Ti3Pt2CoAl3 (space group P-62m) by HISS => elastic constant C33 263.6 GPa, elastic constant C44 111.5 GPa, Poisson's ratio (Hill average) 0.278, longitudinal speed of sound in a polycrystal 6.118 km/s, transverse speed of sound in a polycrystal 3.396 km/s, elastic Debye temperature 458.8 K